DFT results

Q: What does r²SCAN give for tetragonal Mg$_{2}$CdHgSe$_{4}$ (space group No. 82)?
A: The formation energy is -1.0 eV/atom.

Task: estimate the MACE-MPA-0 (machine-learned potential) result for orthorhombic Zr$_{2}$Zn$_{3}$ (space group No. 63).
Answer: formation energy -0.3 eV/atom

Q: What does PBEsol give for orthorhombic Ag$_{2}$CdGeS$_{4}$ (space group No. 33)?
A: The formation energy is -0.4 eV/atom.

Task: estimate the r2SCAN+rVV10 result for Hf3Au5 (space group P4/mmm) (remark: doubtful: it includes the strain energy of another functional's geometry).
Answer: formation energy -0.6 eV/atom

Q: What does MACE-MPA-0 (machine-learned potential) give for orthorhombic Cd$_{2}$SeTe (space group No. 26)?
A: The formation energy is -0.6 eV/atom.

Task: estimate the rev-vdW-DF2 result for monoclinic WMo$_{2}$SnS$_{8}$ (space group No. 6).
Answer: formation energy -0.7 eV/atom

Q: What does PET-OMat-S (machine-learned potential) give for cubic LiScAuAl (space group No. 216)?
A: The formation energy is -0.7 eV/atom.

Q: What does r²SCAN give for C15 TaV$_{2}$ (space group No. 227)?
A: The formation energy is -0.1 eV/atom.

Q: What does r²SCAN give for tetragonal Fe$_{12}$CoNiPt$_{2}$ (space group No. 139)?
A: The formation energy is -0.1 eV/atom.

Q: What does rev-vdW-DF2 give for triclinic SiGe$_{3}$S$_{4}$Se$_{4}$ (space group No. 1)?
A: The formation energy is -0.4 eV/atom.

Task: estimate the LDA result for SrPd4Bi2 (space group I4/mcm) (remark: doubtful: it includes the strain energy of another functional's geometry).
Answer: formation energy -0.5 eV/atom

Q: What does PET-OMat-S (machine-learned potential) give for monoclinic LuSc$_{3}$Ge$_{4}$ (space group No. 8)?
A: The formation energy is -0.8 eV/atom.

Q: What does MACE-MPA-0 (machine-learned potential) give for tetragonal Y$_{6}$In$_{3}$O$_{2}$ (space group No. 139)?
A: The formation energy is -1.4 eV/atom.

Task: estimate the AM05 result for monoclinic Mg$_{2}$AgInS$_{4}$ (space group No. 8) (remark: doubtful: it includes the strain energy of another functional's geometry).
Answer: formation energy -0.8 eV/atom

Task: estimate the PBEsol result for tetragonal Cr$_{5}$Al (space group No. 123) (remark: doubtful).
Answer: formation energy 0.0 eV/atom

Q: What does r²SCAN give for orthorhombic Ca$_{2}$BN$_{2}$F (space group No. 62)?
A: The formation energy is -2.1 eV/atom.

Task: estimate the r2SCAN+D3(BJ) result for orthorhombic Cs$_{3}$NaTe$_{4}$ (space group No. 71).
Answer: formation energy -1.0 eV/atom

Task: estimate the HSE06 result for MgScGaSe4 (space group P222).
Answer: formation energy -1.2 eV/atom

Task: estimate the MACE-MPA-0 (machine-learned potential) result for tetragonal TaTi$_{5}$Fe$_{2}$ (space group No. 115).
Answer: formation energy -0.1 eV/atom

Task: estimate the PBEsol result for tetragonal Mg$_{5}$In$_{2}$Ga (space group No. 139).
Answer: formation energy -0.1 eV/atom

Q: What does BLYP give for monoclinic PdAu$_{2}$Zn$_{6}$ (space group No. 12) (remark: doubtful: it includes the strain energy of another functional's geometry)?
A: The formation energy is -0.1 eV/atom.

Task: estimate the vdW-DF-cx result for orthorhombic Ba$_{3}$HfZrO$_{7}$ (space group No. 63) (remark: doubtful: it includes the strain energy of another functional's geometry).
Answer: formation energy -3.6 eV/atom

Q: What does LDA give for rhombohedral InSbTe$_{2}$ (space group No. 166)?
A: The formation energy is -0.2 eV/atom.

Task: estimate the LAK result for monoclinic Ta$_{2}$NbSbO$_{10}$ (space group No. 6) (remark: doubtful: it includes the strain energy of another functional's geometry).
Answer: formation energy -2.6 eV/atom

Task: estimate the r2SCAN+D3(BJ) result for a sheet of NbSeSI2 (space group P-1) (1 layer).
Answer: formation energy -0.8 eV/atom

Task: estimate the MACE-MPA-0 (machine-learned potential) result for orthorhombic Ba$_{5}$Se$_{4}$Te (space group No. 71).
Answer: formation energy -2.0 eV/atom

Task: estimate the WC result for monoclinic Zn$_{2}$MgCdS$_{3}$Se (space group No. 6).
Answer: formation energy -0.9 eV/atom

Q: What does HSE06 give for monoclinic Sr$_{6}$SSe$_{3}$Te$_{2}$ (space group No. 12)?
A: The formation energy is -2.1 eV/atom.

Task: estimate the PBEsol result for tetragonal MgIrZn$_{2}$ (space group No. 119).
Answer: formation energy -0.2 eV/atom

Q: What does SevenNet-l3i5+D3(BJ) (machine-learned potential) give for monoclinic Al$_{2}$S$_{2}$Te (space group No. 12)?
A: The formation energy is -0.9 eV/atom.

Q: What does PBEsol give for ullmannite-type IrBiSe?
A: The formation energy is -0.3 eV/atom.

Task: estimate the MS1 result for tetragonal NaAlI$_{4}$ (space group No. 82) (remark: doubtful: it includes the strain energy of another functional's geometry).
Answer: formation energy -1.1 eV/atom